Calculated properties

formula; symmetry; system; measured; functional; remark; result
Cu2MnI4; I-42m; on the lattice of Cu2CoI4; -; HSE; -; net magnetization 0.00 μB/atom
Sr2Cu3O5; Cmmm; -; -; r2SCAN+rVV10; -; near-Fermi-level density of states (DOS, window half-width ≈ 0.2 eV) 0.308 states/eV per atom
rock-salt PbSe; Fm-3m; -; smallest direct gap 0.29 eV (rocksalt, 300 K); GGA-PBEsol; -; computed smallest direct gap 0.173 eV
In2Ga5P3As4; R3m; -; -; GFN1-xTB (tight binding); -; average volume per atom 23.7 Å^3/atom
ZrSn3S7Se; P3m1; +1.12% shear strain between [11-20] and [1-100]; -; r2SCAN50; -; computed energy band gap 3.81 eV
ZrAs2O6F2; P-3m1; -; -; HSE06+D3; -; computed energy band gap 5.87 eV
Cu2HgIn2Se5; Cm; -; -; GAM; -; average volume per atom 28.2 Å^3/atom
MgCd2HgSe4; Amm2; -; -; r²SCAN; -; frequency of the lowest Γ-point optical mode (negative values denote imaginary frequencies) 21.99 cm-1
VMnCd; I4mm; -; -; GGA-PBEsol; -; enthalpy of formation 0.12 eV/atom
SrBiF5; C2/c; -; -; r²SCAN; -; average nearest-neighbor distance around Sr (CN = 8) 2.584 Å
Ca2Cu2PAs; P-6m2; -; -; r²SCAN; -; near-Fermi-level density of states (DOS, window half-width ≈ 0.2 eV) 0.085 states/eV per atom
In3GaAsSb3; R3m; -; -; GGA-PBEsol; without LO-TO splitting; maximum zone-center phonon frequency (no LO-TO splitting) 206 cm-1
barium nickelate; P6_3mc; +2% biaxial strain in the (0001) plane, other dimensions held; -; PET-OMat-S (machine-learned potential); -; "E_strained − E_unstrained 6.486 meV atom⁻¹; average in-plane stress (tensile positive) 3.537 GPa"
Al2PBi; Pmc21; -; -; GGA-PBEsol; without LO-TO splitting; maximum zone-center phonon frequency (no LO-TO splitting) 419 cm-1
LuSb2O4Cl; P4/mmm; -; -; HSE; -; average volume per atom 15.3 Å^3/atom
Sc3SeP2; Immm; -; -; GGA-PBEsol; -; average volume per atom 18.6 Å^3/atom